Computed values

Sc$_5$Bi$_2$Sb$_2$ (Cmce) was studied in r2SCAN, where its ΔH$_f$ equals -0.90 eV/atom.
RbLiUBr6 (P-31c) was studied in r2SCAN+U, where its ΔH$_f$ equals -1.75 eV/atom.
Within r2SCAN, Ti$_4$Ir$_2$Zn$_3$ (C2/m) is found to have a ΔH$_f$ of -0.51 eV/atom.
PuNi$_4$Cd (F$\bar{4}$3m) was studied in r2SCAN, where its ΔH$_f$ equals -0.22 eV/atom.
Within r2SCAN+rVV10, C10H8N4 (P-1) is found to have a ΔH$_f$ of 0.12 eV/atom.
La$_3$Y$_3$Au$_4$ (Amm2) was studied in r2SCAN, where its ΔH$_f$ equals -0.73 eV/atom.
Within r2SCAN, Mg$_7$Au (Fm$\bar{3}$m) is found to have a ΔH$_f$ of -0.11 eV/atom.
A15 Nb$_3$Sb was studied in r2SCAN, where its ΔH$_f$ equals -0.36 eV/atom.
AcSb (Fm-3m) was studied in r2SCAN+rVV10, where its ΔH$_f$ equals -1.50 eV/atom.
Cs$_2$CrS$_4$ (Pnma) was studied in r2SCAN+rVV10, where its ΔH$_f$ equals -1.05 eV/atom.
Within r2SCAN, Y$_3$ZnGe$_3$ (C2/m) is found to have a ΔH$_f$ of -0.84 eV/atom.
NaSb(SO$_4$)$_2$ (C2/m) was studied in r2SCAN, where its ΔH$_f$ equals -1.53 eV/atom.
BaCa2AgF8 (P-1) was studied in r2SCAN, where its ΔH$_f$ equals -3.44 eV/atom.
Within r2SCAN+U, Sr$_2$AmMoO$_6$ (P2$_1$/c) is found to have a ΔH$_f$ of -2.88 eV/atom.
Sr$_2$ZnSbAs (P2$_1$/m) was studied in r2SCAN+rVV10, where its ΔH$_f$ equals -1.05 eV/atom.
Within r2SCAN, Ba$_2$Sr$_3$Zn$_4$ (P2$_1$/c) is found to have a ΔH$_f$ of -0.14 eV/atom.
Within r2SCAN+U, Ba$_4$NiOs$_2$O$_{12}$ (R$\bar{3}$m) is found to have a ΔH$_f$ of -2.20 eV/atom.
Within r2SCAN+U, V$_4$O$_5$F$_7$ (P1) is found to have a ΔH$_f$ of -2.75 eV/atom.
CsBiCuCl$_5$ (C2/c) was studied in r2SCAN+rVV10, where its ΔH$_f$ equals -1.35 eV/atom.
Np$_2$H$_2$TeS (P$\bar{3}$m1) was studied in r2SCAN, where its ΔH$_f$ equals -1.37 eV/atom.
Within r2SCAN+rVV10, NpBrClF (R3m) is found to have a ΔH$_f$ of -2.89 eV/atom.
V6Zn7 (R-3m) was studied in r2SCAN, where its ΔH$_f$ equals -0.08 eV/atom.
Within r2SCAN, FeAlAm$_3$S$_7$ (P6$_3$) is found to have a ΔH$_f$ of -1.61 eV/atom.
Li$_5$OsO$_6$ (C2/m) was studied in r2SCAN, where its ΔH$_f$ equals -1.85 eV/atom.
Within r2SCAN+rVV10, KYNb6Br18 (R3) is found to have a ΔH$_f$ of -1.33 eV/atom.
NaPuSnCl$_6$ (P$\bar{3}$1c) was studied in r2SCAN+U, where its ΔH$_f$ equals -1.89 eV/atom.
Y$_8$CP$_3$Te$_4$ (R$\bar{3}$m) was studied in r2SCAN+rVV10, where its ΔH$_f$ equals -1.64 eV/atom.
Within r2SCAN, NiSnTe (Pmn2$_1$) is found to have a ΔH$_f$ of -0.24 eV/atom.
Cs$_2$CdSnCl$_6$ (Fm$\bar{3}$m) was studied in r2SCAN+rVV10, where its ΔH$_f$ equals -1.78 eV/atom.
Within r2SCAN, SrErCuS$_3$ (Cmcm) is found to have a ΔH$_f$ of -1.96 eV/atom.
PdPt$_3$Se$_8$ (R$\bar{3}$m) was studied in r2SCAN+rVV10, where its ΔH$_f$ equals -0.40 eV/atom.
K$_2$HgUCl$_6$ (R3) was studied in r2SCAN+U, where its ΔH$_f$ equals -1.94 eV/atom.